DFT results

crystal, space group, system, method, remark, result
reaction Rh(CH2CHCH2)(CO)2(g) + 17/6 O3(g) → Rh(s) + 3 CO2(g) + 2 CO(g) + 5/2 H2O(g), -, -, ωB97M-V with measured sublimation enthalpies, this method missed its lab check, reaction enthalpy ΔH at T = 298 K -24.09 eV
reaction AlH2(hfac)* → AlH(hfac)* + H* on Al/Cu-terminated θ-CuAl2(101), -, hfac: hexafluoroacetylacetonate, rev-vdW-DF2, this method puts whole depositions too far uphill, "reaction energy relative to isolated adsorbed species, without coadsorbate interactions -0.33 eV"
H3PO4-mediated Si–N bond cleavage in the Si(OH)3-NHSiH3 cluster model of SiN_x in water, -, "associative attack at 1 molar etchant, with 2 more water molecules included explicitly", ωB97M-V/C-PCM//B3LYP-D4, this method missed its lab check, "free energy of the pre-reaction complex with respect to the isolated reactants at 25 °C 21.5 kJ/mol; Gibbs free energy of the first transition state (Si-O bond formation) relative to the separated reactants at 25 °C 35.3 kJ/mol; ΔG(INT) vs. separated reactants (adduct, 25 °C) 2.5 kJ/mol; ΔG of TS2 vs. separated reactants (Si–N cleavage, 25 °C) 13.8 kJ/mol; Gibbs free energy of the product complex relative to the separated reactants at 25 °C -36.9 kJ/mol"
HfO2, Pca21, "F on O's site next to F on O's site, charge -1, spin 1/2, on the O site with 3 Hf at a mean 2.10 Å and the O site with 4 Hf at a mean 2.18 Å, about C1 symmetry, nucleus: O with 3 Hf at 2.02 to 2.18 Å, 2.18 Å from the atom with the most spin", HSE06, this charge is never the stable one; the electron may be partly the host's own, Np↑ − Np↓ in the atom's PAW sphere 0.014 electrons
"hydroxylated MgO(111), with 13.1 bridging OH per nm²", -, "reaction O-H* + ZnEt2 → O-ZnEt* + C2H6 (first ligand exchange), lateral cell size 0.91 nm²", r²SCAN+rVV10, -, TS bond length of the new H-C bond 1.55 Å; TS bond length of the new Zn-O bond 2.07 Å; TS bond length of the scissile O-H bond 1.16 Å; TS bond length of the scissile Zn-C bond 2.37 Å; lower limit of the transition-state imaginary vibrational frequency 932 cm⁻¹
nickel monoaluminide, Pm-3m, "iodine in an interstitial position, I replaces Al, displaced Al sits on a Ni site, displaced Ni goes off-lattice (lowest-energy site), 9 Ni/6 Al neighbours", r2SCAN, "rough, from a coarse k-mesh", trace of the relaxation volume tensor 37.4 Å^3
monoclinic zirconium dioxide, -, "nitrogen–lanthanum defect pair (N_O–La_Zr), charge +3, spin 1/2, on the O site with 3 Zr at a mean 2.09 Å, about C1 symmetry, nucleus: Zr with 7 O at 2.04 to 2.31 Å, 3.08 Å from the atom with the most spin", PBEsol on HSE06 geometries, the isotropic part lacks core polarization, ⁹¹Zr anisotropic hyperfine coupling constant b (A∥ = a + 2b) -2.93 MHz
surface reaction Al(N(CH3)2)(Cp)(ads) → Al(Cp)(ads) + N(CH3)2(ads) on RuAl(110) with Al/Ru termination, -, -, r²SCAN+rVV10//rev-vdW-DF2, "the same calculation in rev-vdW-DF2 missed its lab check; an adsorbate's ring lies on the surface, and has nearly left its metal; the saddle has no imaginary mode on a rigid slab; a much lower path may exist; the slab's lower magnetic state isn't used", activation energy (Ea) relative to the adsorbed reactant state 1.05 eV
Mg at the coincidence interface of Ru(0001) with N-terminated TiN(111), -, "one solute atom per 1.01 nm², matched at 16:13 surface cells, rotated by 13.9°, TiN strained by 0.3% and 0.3%", PBEsol, "not checked against measurements; an idealized interface, with no sites tried inside the TiN", "ΔE_seg for the most stable segregation site, bulk Ru substitutional reference (negative = attractive) -2.17 eV"
interstitial H near the interface of amorphous La2O3 on amorphous HfO2, -, "5.2 Å into the amorphous HfO2 from interface 1, bonded to 1 O at charge +1, bonded to 3 Hf at charge -1", HISS, "one site in one model; the H stays a proton, with its electrons on the stack's own atoms; the same calculation in HSE06 missed its lab check", "effective correlation energy U (negative for negative-U behavior), charge state 0 -3.81 eV"
In_P in the vicinity of the Al2O3/InP(001) (In-terminated) interface, -, "7.8 Å into the InP from interface 2, the lower cation-terminated (001) face of InP against Al2O3, at a site bonded to 4 In", HSE06, one site in one model, "total spin magnetisation in charge state +2 2 μB; In–In bond length, the shortest bond of the In atom, in charge state +2 2.878 Å; IAO charge on the indium atom (q = +2) 0.13 e; peak single-atom spin from Hirshfeld population analysis, on In, in the +2 charge state 0.60 μB"
isolated Au adatom on strained Pt(111) (in-plane εxx = εyy = −3%), -, -, PBEsol, "the same calculation in r2SCAN+rVV10 missed its lab check on metal adatoms; the adatom is partly embedded, or the surface buckles under it; probably depends on the cell's size", adatom binding energy relative to the free atom (negative = bound) -3.032 eV
non-crystalline In-Ga oxide of metal composition In:Ga = 2:1, -, "mean spectrum of 8 random O atoms, defect-free, melt-quenched sample 4, broadened by 1 eV, energy scale aligned to the experimental peak of ZnO", LAK with a full core hole on r²SCAN geometries, not checked against measurements; a learned potential made the glass, oxygen K-edge photoabsorption cross section at peak 1 of 2 0.96 Mb; maximum cross-section σ_max of O K-edge absorption peak 2 of 2 0.82 Mb
amorphous SiO2 with 4.1 OH per nm², -, "band of the C-C stretch of CH3 bonded to C (mixed with the C-C stretch of CH2 bonded to C and Si; one mode per cell) at the reacting site after the step O-H* + O-Si(nPr)Cl2* → (O)2Si(nPr)Cl* + HCl (earlier: Si(nPr)Cl3 binds at O-H and loses Cl as HCl), 1.5 nm² cell", r²SCAN+rVV10, "one small patch, and a learned potential made the glass; the product may have lower forms", average bond length for the stretching mode 1.523 Å; bond-projected interatomic force constant in Cartesian coordinates 18.4 eV/Å²; assigned motion's contribution to the vibrational band 64 %
cubic Y2O3, Ia-3, "N on O's site next to N on O's site, charge +4, C1 symmetry, local vibrational mode: the only one, mainly a stretch of N-N", PBEsol at r²SCAN's lattice, "its lab check passed, but had no case like this", harmonic wavenumber 2061 cm⁻¹
a regular Si-O bond near the interface of Si4O5N2 on Si(001), -, "1.4 Å into the amorphous Si4O5N2 from interface 1, total charge 0, reaction: among the atoms of Si-O + H2O, a step that breaks O-H and forms Si-O and O-H", HSE06, one path at one site in one model; an end point may not be fully relaxed; not checked against measurements, energy change from the isolated neutral site and gaseous H2O to the initial state -0.18 eV; energy of the reaction-path end point relative to the neutral site and H2O at infinite separation 0.74 eV
melt-quenched amorphous InGaZnO4 (quench rate 3 K/ps), -, "In atom (bonded to 6 O; 3.40 Å from the defect) at an O vacancy with one H 4.4 Å away (charge +1; as H on metal; the missing O was bonded to 2 Ga and 1 Zn; the metals nearest to the vacant site are Ga at 1.8 Å, Ga at 2.0 Å, Zn at 2.7 Å, Zn at 2.9 Å and Zn at 3.2 Å)", LAK on r²SCAN geometries, "such values missed their lab check, which had only other elements; a learned potential made the glass", C_Q(¹¹⁵In) -135 MHz
an O vacancy in amorphous In-Hf oxide (In:Hf = 5:1), -, "Fermi level at the conduction band minimum, against ½O2", HSE06 (relaxed in HSE06), a learned potential made the glass; not checked against measurements, standard deviation of the defect formation energy across sites (q = +2) 0.53 eV
As2Se3 glass, -, "reaction Se-Se + H2 → Se-H + H-Se of one molecule with one Se-Se bond, mean value for 3 representative bonds", rev-vdW-DF2 on r²SCAN+rVV10 geometries, "barely checked against measurements; a learned potential made the glass; probably about 0.2 eV too low, to judge by coupled cluster on molecules; many such bonds gave no path", ETS (vs. free gas + empty glass) 1.39 eV; ETS − E(lowest state of the molecule beside the bond) 0.99 eV
wurtzite gallium nitride, -, "phosphorus–manganese defect pair (P_N–Mn_Ga), charge 0, C3v symmetry, local vibrational mode: the highest of 2, mainly a stretch of Mn-P, in a phonon gap", r2SCAN, "its lab check passed, but had no case like this", harmonic wavenumber 462 cm⁻¹
substitutional Zr impurity at a lattice site 2.5 Å beneath the (111) surface of Mo, -, -, rev-vdW-DF2, -, height h of Zr above the top atoms of the bare surface -2.47 Å; Zr displacement from the ideal lattice site 0.01 Å; closest zirconium–molybdenum contact distance 2.61 Å; net charge on zirconium (Bader partitioning) 1.05 e; largest shift in a host atom's position 0.14 Å
Al0.25Ga0.75N/Si3N4 heterostructure formed on the polar surfaces of Al0.25Ga0.75N, -, Al atom (bonded to 1 H at 1.76 Å and 4 N at 1.93 to 1.98 Å; bonded to the added H; 5.8 Å into the Al0.25Ga0.75N from the interface at the metal face (0001) of Al0.25Ga0.75N) at interstitial H (charge -1; 5.1 Å into the Al0.25Ga0.75N from the interface at the metal face (0001) of Al0.25Ga0.75N) in a stack, r²SCAN ΔSCF on HSE06 geometries, atoms' shifts narrowly missed their lab check; one small model of the interface; the frozen core made Al's shifts 12% off in test molecules, ΔEB(Al 2p) relative to the same atom in the defect-free system -0.64 eV
carbon, Fd-3m, "vacancy–magnesium defect pair (Va_C–Mg_C), charge -2, spin 1, about D3d symmetry, nucleus: C with 3 C at 1.50 Å and 1 Mg at 2.07 Å, with the most spin, mean of 6 alike", HSE06, -, ¹³C Fermi contact term a 48.6 MHz; axial component b of the carbon-13 hyperfine tensor (A∥ = a + 2b) 14.6 MHz; integrated spin magnetization in the atom's Voronoi volume 0.253 electrons; integrated s spin density inside the atomic PAW sphere 0.018 electrons; Np↑ − Np↓ in the atom's PAW sphere 0.158 electrons
Si dangling bond back-bonded to three O atoms near the interface of SiO2 on the polar (0001) and (000-1) faces of 4H-SiC, -, "4.6 Å into the amorphous SiO2 from interface 1, the Si face, (0001), of 4H-SiC against SiO2, total charge +1, reaction: Si-H → bare Si + H on a nearby anion", HISS, one path at one site in one model; the products have a lower arrangement; the same calculation in HSE06 missed its lab check, energy of the final state relative to the neutral passivated site alone and a hole at the valence edge of 4H-SiC 1.69 eV